Simulation summary

Crystal & Case & Theory & Remark & Segregation energy from the film's middle (negative if favorable) [eV per La] \\
\hline
freestanding ZrO2 membrane with (101) faces and 6 cation layers, derived from the tetragonal P42/nmc polymorph & indexed on a 3.6 × 3.6 × 5.2 Å cell, with 2 H2O taken up on each face, doped with 2 La for Zr and 1 O vacancy per 45 Å² cell, dopants in the outermost cation layer & PBEsol on r²SCAN+rVV10 geometries & the same calculation in r2SCAN+rVV10 missed its lab check; includes a lasting rearrangement of the host & -0.700 \\
freestanding Hf0.5Zr0.5O2 membrane with (101) faces and 6 cation layers, derived from the tetragonal P42/nmc polymorph & indexed on a 3.6 × 3.6 × 5.2 Å cell, Hf and Zr in alternate planes, bare, doped with 1 La for Hf and 1 F for O per 45 Å² cell, dopants in the outermost cation layer & r²SCAN on r²SCAN+rVV10 geometries & the same calculation in r2SCAN+rVV10 missed its lab check; the doped film is only metastable; the doped film is only metastable with the dopants in the middle & -2.030 \\